Ge2ON2 in Pbcn was studied in r²SCAN, where its formation enthalpy equals -0.64 eV per atom. Within r2SCAN+rVV10, YNiGa4Ge2 in R-3m is found to have a mean atomic volume of 18.3 Å3/atom.